r²SCAN+rVV10 on rescaled rev-vdW-DF2 geometries run on Ge_Al in NiAl(100) (Al termination, depth 2.9 Å) (remark: the same calculation in rev-vdW-DF2 missed its lab check on pure metals; the clean slab may be magnetic) finished: formation energy of substitutional Ge on the Al site (referenced to the elemental solids) = 1.22 eV
r²SCAN + T-matrix run on carbon (Fd3̄m), K_C, +1 charge state with 2 unpaired e⁻ (remark: not checked against measurements; leaves out scattering by the defect's spin or reorientation) finished: resonance frequency for phonon scattering = 7.4 THz
r²SCAN+rVV10//rev-vdW-DF2 run on adlayer of atomic Sc on Sc/Si-terminated ScSi(010) (axes c < a < b), slab area 1.16 × 10⁻¹⁴ cm² per cell (remark: not checked against measurements) finished: average formation energy per adsorbed species at 0.9 per square nanometre, referred to solid scandium = 1.45 eV
r²SCAN+rVV10 run on β-Si₃N₄(0001) with Cl and NH coverages of 6.0 and 6.0 nm⁻², etch step (*N)2(*NH)SiCl + HF(g) + NH3(g) → (*N)2(*NH)SiF + HCl(g) + NH3(g) (HF replacing Cl, with NH3 as the proton's relay), simulation box with 1.50 nm² in-plane area (remark: the saddle covers only a later part of the step; charges from the smooth valence density) finished: q_Bader(reacting Si) at the TS = 3.06 e, q_Bader(reacting Cl) at the TS = -0.72 e, q_Bader(reacting F) at the TS = -0.86 e, q_Bader(reacting N) at the TS = -1.29 e
HSE06-D3(BJ)//r²SCAN+rVV10 run on amorphous TiO2 with 4.1 OH per nm², MoO2Cl2 adsorbed on a full inhibitor layer of (dimethylamino)trimethylsilane (bound by SiMe3(NMe2) + H* → SiC3H9* + C2H7N; 3.4 per nm²), 1.46 nm² cell (remark: not checked against measurements; one patch of a glass that a learned potential made) finished: adsorption energy for molecular (undissociated) adsorption, negative if favorable = -0.62 eV
DFT-PBEsol run on barium titanate (P4mm), tetragonal perovskite structure, in tension along [110], other stresses relaxed (remark: the same calculation in r2SCAN missed its lab check; in r2SCAN the structure is unstable, or nearly so, even before it's strained; another distortion may set in much earlier; earlier instabilities weren't tested) finished: ideal tensile strength (ITS, first local maximum in true stress) = 49.9 GPa
binary-encounter-Bethe (BEB) theory on Hartree-Fock orbitals with an ωB97M-V threshold run on gaseous TiClBr2, name: dibromochlorotitanium (remark: not checked against measurements; its ionization threshold is unsure; Hartree-Fock's electronic state may differ from DFT's) finished: total ionisation cross section σ_ion for 10 eV electrons = 0.155 Å², total ionisation cross section σ_ion for 12 eV electrons = 0.587 Å², total ionisation cross section σ_ion for 15 eV electrons = 2.64 Å², total ionisation cross section σ_ion for 20 eV electrons = 6.36 Å², total ionisation cross section σ_ion for 30 eV electrons = 10.6 Å², total ionisation cross section σ_ion for 50 eV electrons = 13.6 Å²
r²SCAN-D4//ωB97X-D3(BJ) run on gaseous Zn(acac)2, name: bis(acetylacetonato)zinc (remark: not checked against measurements) finished: vertical ionization energy = 7.78 eV, adiabatic ionization energy = 7.79 eV, adiabatic electron affinity (AEA) = 0.28 eV, anion VDE = 0.57 eV
r²SCAN+rVV10 run on SiI₄ adsorption complex on OH-covered amorphous Al₂O₃, with 7.2 OH groups/nm², molecular adsorption, coverage 0.90 nm⁻² (remark: not checked against measurements; one small patch, and a learned potential made the glass; the surface is metastable, as it has a lower form; at best metastable, as a reacted form is lower in r2SCAN+rVV10) finished: adsorption energy E_ads (negative = exothermic) = -0.82 eV
r²SCAN+rVV10 run on 2×1-reconstructed Si₀.₅Ge₀.₅(100) surface, one Cl per dimer atom, etch step (*Ge)GeCl3 + Cl(g) → *Ge• + GeCl4(g) (Cl• breaking the last Ge-Ge back bond; once the site has reacted with 2 Cl2), one Ge at the site starts with bonds of 2.17, 2.17 and 2.18 Å to Cl and 2.57 Å to another Ge, simulation cell of 1.22 nm² (remark: includes the strain of a crowded layer; one random arrangement of the alloy; without the halogen atom's spin-orbit coupling) finished: zero-point energy correction to the transition-state energy, relative to the separated reactants = 0.00 eV, zero-point energy correction to the pre-reaction adsorption energy = 0.01 eV, reaction ZPE change, ΔZPE_rxn (separated products minus separated reactants) = 0.02 eV
r²SCAN+rVV10 run on LaF3(0001), reaction La(NMe2)2* + F* + HNMe2(g) → La(NMe2)3* + HF(g) at a top La atom (originally bonded to 9 F), 1.33 nm² cell (remark: not checked against measurements; a state may be metastable) finished: ligand uptake energy (negative = exothermic) = 2.18 eV
transition-state theory on optB88-vdW//r²SCAN+rVV10 run on amorphous HfO₂ with 6.7×10¹⁴ OH/cm², reaction O-H* + HfCp2Cl2 → O-Hf(C5H5)2Cl* + HCl (HfCp2Cl2 = dichlorobis(cyclopentadienyl)hafnium) at a full inhibitor layer of butanethiol (bound by BuSH + OH* → C4H9S* + H2O; 3.3 per nm²), cell footprint 1.19 nm², gas pressure set to 10 Pa (remark: not checked against measurements; from a constrained structure, not a true saddle; one patch of a glass that a learned potential made; the products lie above the transition state; the top may be a constrained point on the way into the layer; with estimated vibrations) finished: log10 of the rate constant from the adsorbed state in s⁻¹ at 250 °C = -4.7
rev-vdW-DF2 run on NH₂ coadsorbed with EtCp on Ru(0001) (EtCp preadsorbed at 1.3 nm⁻²), slab area 1.59 × 10⁻¹⁴ cm² per cell finished: Bader charge on the adsorbate (net) = -0.35 e, work-function difference between the surface with and without the adsorbate = -0.13 eV, highest adsorbate normal-mode frequency (harmonic approximation) = 3406 cm⁻¹
PBEsol on r²SCAN+rVV10 geometries run on vacuum-separated Hf₀.₅Zr₀.₅O₂ (001) slab containing 8 cation planes and constructed from the tetragonal structure (space group P42/nmc), 3.6 × 3.6 × 5.2 Å cell setting, Hf/Zr ordered in alternate layers, 2 O removed per 26 Å² of each surface and 2 F added per atom removed (remark: not checked against measurements; the film left that phase as it relaxed, and what it became depends on the search) finished: area-normalized excess energy ΔE/2A (average of both faces, relative to the crystal and free HF and H₂O at 0 K) = -1.174 J m-2, ΔE vs. bulk m-phase (P21/c) and free HF and H₂O at 0 K = -128.1 meV per cation, ΔE_rxn per O exchanged for 2 F (clean-slab reference, HF consumed, H₂O formed, negative if favored) = -2.057 eV, magnitude of the vacuum potential step across the slab = 0.00 eV
DFT-HSE06 run on Si vacancy near the interface of SiO2 on 4H-SiC(11-20), 3.8 Å into the 4H-SiC from interface 2, at a site bonded to 4 C, Fermi level at the VBM of 4H-SiC, against Si (remark: one site in one model; the defect moves or rebonds away from this site; not checked against measurements) finished: E^f (q = +2) = 4.11 eV, E^f (q = +1) = 5.37 eV, E^f (q = 0) = 7.41 eV
ωB97M-V/C-PCM//B3LYP-D4 run on aqueous-phase Si-C bond scission by acidic hydrolysis (H₃O⁺) in the Si(CH₂SiH₃)₂(OH)-CH₂SiH₃ cluster model of SiC or SiCO, microsolvated by 3 additional H2O, c(etchant) = 1 mol/L, dissociative path (remark: this method missed its lab check; in ωB97M-V/SMD it lies below a neighboring minimum, so is no barrier from that side; probably too high, as the hydronium must stay beside the bond) finished: ΔG_TS2 relative to the free reactants (Si-C breaking with H transfer, T = 25 °C) = 127.8 kJ/mol, G(TS3, H transfer) − G(isolated reactants) at 25 °C = 112.8 kJ/mol
RPBE run on interstitial H at the metastable form of the coincidence interface of Al-terminated θ-CuAl2(001) with Ta-terminated WC-type TaN(0001), one solute atom per 1.08 nm², matched at 3:15 surface cells, rotated by 15°, TaN strained by 0.1% and -3.7% (remark: the same calculation in r2SCAN missed its lab check; an idealized interface, with no sites tried inside the TaN; the clean interface may be only metastable; the fracture surfaces are metastable; the conductor would break within itself first) finished: ΔW_sep per solute atom (Rice-Wang), solute on the TaN fracture surface, negative for embrittlement = -1.29 eV
ωB97X-D3(BJ) run on gaseous Co(PF3)3⁻, singlet, anion of: tris(trifluorophosphine)cobalt finished: Co–P distance (center to ligand) = 1.994 Å, phosphorus–cobalt–phosphorus angle = 112 deg
ωB97X-D3(BJ) run on gaseous LiF⁻, doublet, anion of: lithium fluoride finished: Li–F interatomic distance = 1.632 Å
RPBE//r²SCAN+rVV10 run on F adsorbed on clean Al(110), coverage 26.7 nm⁻², removal of one surface atom as Al(g), periodic surface cell, 0.90 nm² in area (remark: not checked against measurements; a rebuilt layer, which a real surface needn't reach; an upper bound) finished: ΔE_rem (minimum over sites found, any ligands supplied by the surface) = 3.02 eV
r²SCAN+rVV10 run on hexafluoroacetylacetone (enol) adsorbed on amorphous SiO2 with 2.1 OSiMe3 and 2.1 OH per nm², molecular adsorption, coverage 0.69 nm⁻² (remark: one small patch, and a learned potential made the glass; the surface is metastable, as it has a lower form) finished: slab deformation energy = 0.10 eV, adsorbate distortion energy = 0.06 eV, interaction energy (E_int) of the distorted fragments, adsorbate and surface = -0.84 eV, non-local van der Waals contribution to the adsorption energy = -0.54 eV
ωB97M-V//ωB97X-D3(BJ) run on gas-phase dissociative ionization e⁻ + MeNH2 → CH2NH2 + H⁺ + 2 e⁻, parent molecule: methylamine finished: thermochemical threshold Eth(0 K) = 17.34 eV
transition-state theory on optB88-vdW//r²SCAN+rVV10 (no better than guessing on published processes) run on bare TiN(100) versus amorphous SiO2 with 4.1 OH per nm², initial uptake of MoOF4 with no inhibitor, precursor at 10 Pa (remark: r2SCAN+rVV10 missed its lab check on sticking probabilities; first steps on ideal surfaces, not a film's selectivity; one patch of a glass that a learned potential made; the slab has a lower form; this approach missed its lab check on selectivity; uptake on TiN(100) may be too high) finished: log10 of the uptake rate on TiN(100) over that on SiO₂ at 250 °C = 0.1, log10 of the uptake rate on TiN(100) over that on SiO₂ at 400 °C = 0.8, log10 of the uptake rate on TiN(100) over that on SiO₂ at 550 °C = 1.5
HSE06 on r²SCAN geometries run on amorphous InGaZnO4 of low density (5.53 g/cm³), O atom (bonded to 1 In, 1 Ga and 2 Zn; 3.26 Å from the defect) at an O vacancy (charge +2; the missing O was bonded to 3 In; nearest metals In at 2.3 Å, In at 2.4 Å, In at 3.0 Å, Ga at 3.5 Å and In at 3.6 Å) (remark: such values missed their lab check; a learned potential made the glass; includes a lasting rearrangement of the glass) finished: C_Q(¹⁷O) = -2.27 MHz